{"formula": "N₂TaW", "sg": "Pc", "xc": "TM", "remark": "doubtful: it includes the strain energy of another functional's geometry", "energy of mixing from WN and TaN in the I41md structure [meV/atom]": -3.806}